Simulation summary

SnO2 (P42/mnm) doped on the O site at an atomic ratio S/(S + O) = 1.04% (5.7×10²⁰ cm⁻³), periodic array of neutral dopants, at the undoped r2SCAN lattice, site symmetry m, no spin-orbit coupling | DFT-r2SCAN (remark: not checked against measurements; another form is close in energy, and other methods may prefer it) | ΔE_VBM (doped minus undoped, host cores aligned) -0.049 eV | band-unfolding weight of the VBM state 85 % | S character at the top of the valence band 2.6 % | energy shift of the bottom of the conduction band on doping, with the cores of the host atoms lined up 0.054 eV | CBM spectral weight 99 % | S character at the bottom of the conduction band 0.8 %
amorphous InGaO_x (In/Ga = 2/1), O atom (neighbours Ga at 1.98 Å (which has 5 O), In at 2.11 Å (6 O), In at 2.16 Å (6 O), In at 2.19 Å (6 O)), defect-free, quenched sample 5, 1 eV broadening, energy scale calibrated to ZnO's measured peak | LAK with a full core hole on r2SCAN geometries (remark: such values missed their lab check; a learned potential made the glass) | photon energy at which the O K-edge absorption cross section first reaches 0.25 Mb 532.33 eV | O K-edge XAS centroid (528–548 eV) 538.52 eV | X-ray absorption peak energy Ep (O K edge, 1st of 3 peaks) 534.2 eV | position of the 2nd of 3 oxygen K-edge absorption peaks 538.3 eV | hν at O K-edge XAS peak 3 of 3 540.3 eV